First-principles data

gaseous GeH2(vinyl), name: dihydrido(vinyl)germanium
functional: G0W0@ωB97X-D3(BJ)//ωB97X-D3(BJ)
remark: not checked against measurements
binding energy of occupied level 13 counted down from the HOMO, degenerate levels counted once: 24.5 eV

reaction CoCp(CO)2* → Co(CO)2* + (Cp)* on Si-terminated CoSi2(111) precovered with 16.1 Si per nm², 1.49 nm² of surface per periodic cell
functional: optB88-vdW//rev-vdW-DF2
remark: the same calculation in rev-vdW-DF2 missed its lab check on clean surfaces' barriers; DFT didn't follow the whole path; the clean surface's value is doubtful; it binds differently on the clean surface
ETS(covered) − ETS(clean), both relative to the gas phase: 0.00 eV